{"compound": "HgSSe2Zn2", "space_group": "I-4m2, No. 119", "method": "Stillinger-Weber (force field)", "elastic constant C44 [GPa]": 35.02, "Poisson's ratio (Hill average)": 0.325, "longitudinal speed of sound in a polycrystal [km/s]": 4.139, "transverse speed of sound in a polycrystal [km/s]": 2.105, "elastic Debye temperature [K]": 245.1}
{"compound": "Cu2InSc", "space_group": "Fm-3m, No. 225", "system": "on the lattice of TiCu2In", "method": "DFT (LDA)", "elastic constant C44 [GPa]": 107.8, "Poisson's ratio (Hill average)": 0.319, "longitudinal speed of sound in a polycrystal [km/s]": 5.575, "transverse speed of sound in a polycrystal [km/s]": 2.874, "elastic Debye temperature [K]": 395.8}